Calculated properties

[r2SCAN+rVV10] amorphous Ge46Te41Se13 (remark: a learned potential made the glass; this method failed its lab check; its conductivities tend to be low): thermal conductivity at 600 K from Allen-Feldman theory = 0.163 W/(m·K)